β-Si3N4, Bi-for-Si substitution (BiSi), spin state with total moment 1 μB for defect charge 0 and 0 μB for defect charge -1, metastable form of the defect at charge 0
functional: DFT-r2SCAN
remark: it has rearranged away from the named sites; one charge is never the lowest (negative U); from an extrapolated curve; such barriers missed their lab check, and real ones can be far lower
classical activation energy for hole capture at charge -1, from the CC diagram: 0.08 eV

InGaZnO4 (P2/m), vacancy of O next to a vacancy of Zn, with its cations ordered, on the O site with 2 Ga + 2 Zn neighbours at a mean 1.99 Å, net spin 0 μB at charge +2 and 1 μB at charge +1, in a metastable form at charge +1
functional: HISS
remark: one charge is never the lowest (negative U); such barriers missed their lab check, and real ones can be far lower
classical activation energy for hole capture at charge +1, from the CC diagram: 0.76 eV

monoclinic HfO2, Ni-for-Hf substitution (NiHf), net magnetization 2 μB (q = +2), 1 μB (q = +1)
functional: DD-r2SCAN
remark: the same atoms are lower as another defect; the carrier changes its orbital on the way; the host also self-traps holes; from an extrapolated curve; such barriers missed their lab check, and real ones can be far lower
classical activation energy for hole capture at charge +1, from the CC diagram: 0.03 eV
hole capture barrier from Marcus theory (initial charge state +1): 0.02 eV

α-quartz SiO2 (P3221), interstitial Li, net spin 0 μB at charge +1 and 1 μB at charge 0
functional: HISS
remark: one charge is never the lowest (negative U); from an extrapolated curve; such barriers missed their lab check, and real ones can be far lower
classical activation energy for electron capture at charge +1, from the CC diagram: 0.51 eV
Marcus-theory energy barrier to electron capture, initial charge +1: 0.51 eV
hole capture barrier from Marcus theory (initial charge state 0): 2.10 eV

4H-SiC, Cl-for-C substitution (ClC), h configuration on the C sublattice, M(q = +3) = 0 μ_B, M(q = +2) = 1 μ_B, with the q = +3 state metastable
functional: HISS
remark: such barriers missed their lab check, and real ones can be far lower
classical activation energy for hole capture at charge +2, from the CC diagram: 1.01 eV
hole capture barrier from Marcus theory (initial charge state +2): 1.04 eV

diamond cubic Si (Fd-3m, #227), Te-vacancy complex (TeSi–VSi), net magnetization 1 μB (q = +1), 2 μB (q = 0)
functional: DD-r2SCAN
remark: the spin is unsure; the carrier changes its orbital on the way; from an extrapolated curve; such barriers missed their lab check, and real ones can be far lower
classical activation energy for electron capture at charge +1, from the CC diagram: 0.42 eV
classical activation energy for hole capture at charge 0, from the CC diagram: 0.11 eV

monoclinic ZrO2 (P21/c), Te on O's site, on the O site with 3 Zr neighbours at a mean 2.09 Å, net spin 0 μB at charge +8 and 1 μB at charge +7
functional: DFT-HSE06
remark: it has rearranged away from the named sites; one charge is never the lowest (negative U); an unsure charge correction; one vibration describes it poorly; the host also self-traps holes; such barriers missed their lab check, and real ones can be far lower
classical activation energy for hole capture at charge +7, from the CC diagram: 0.04 eV
hole capture barrier from Marcus theory (initial charge state +7): 0.01 eV

hexagonal GaN, Ti-for-Ga substitution (TiGa), net magnetization 0 μB (q = +1), 1 μB (q = 0)
functional: HISS
remark: such barriers missed their lab check, and real ones can be far lower
classical activation energy for electron capture at charge +1, from the CC diagram: 0.03 eV
Marcus-theory energy barrier to electron capture, initial charge +1: 0.03 eV
classical activation energy for hole capture at charge 0, from the CC diagram: 1.56 eV
hole capture barrier from Marcus theory (initial charge state 0): 1.42 eV

HfZrO4 (Pc), Pt on Hf's site, net spin 0 μB at charge -2 and 1 μB at charge -3, in a metastable form at charge -2
functional: HISS
remark: it has rearranged away from the named sites; one charge is never the lowest (negative U); the host also self-traps holes; such barriers missed their lab check, and real ones can be far lower
classical activation energy for hole capture at charge -3, from the CC diagram: 2.44 eV
hole capture barrier from Marcus theory (initial charge state -3): 1.12 eV

zinc-blende GaAs (F-43m), Cr on Ga's site, net spin 2 μB at charge +1 and 3 μB at charge 0
functional: DFT-HSE06
remark: may be a broken-symmetry spin state; from an extrapolated curve; such barriers missed their lab check, and real ones can be far lower
classical activation energy for electron capture at charge +1, from the CC diagram: 2.02 eV

zinc-blende SiGe (F-43m, #216), B-for-Ge substitution paired with a Si vacancy (BGe–VSi), ordered compound, not a random alloy, M_tot(q = 0) = 1 μB, M_tot(q = -1) = 2 μB
functional: HISS
remark: the spin is unsure; the carrier changes its orbital on the way; from an extrapolated curve; such barriers missed their lab check, and real ones can be far lower
classical activation energy for electron capture at charge 0, from the CC diagram: 0.59 eV
classical activation energy for hole capture at charge -1, from the CC diagram: 0.33 eV

α-Al2O3, Au interstitial defect (Au_i), spin state with total moment 0 μB for defect charge +1 and 1 μB for defect charge 0, metastable form of the defect at charge 0
functional: DFT-r2SCAN
remark: one charge is never the lowest (negative U); it has rearranged away from the named sites; from an extrapolated curve; such barriers missed their lab check, and real ones can be far lower
classical activation energy for electron capture at charge +1, from the CC diagram: 0.08 eV
Marcus-theory energy barrier to electron capture, initial charge +1: 0.11 eV

diamond-cubic Ge (Fd-3m), Ag on Ge's site, net spin 1 μB at charge -2 and 0 μB at charge -3
functional: HISS
remark: from an extrapolated curve; such barriers missed their lab check, and real ones can be far lower
classical activation energy for hole capture at charge -3, from the CC diagram: 1.64 eV